Computed values

According to HSE, CdPb2SnTe3S (space group Pm) has a theoretical smallest direct gap of 0.849 eV.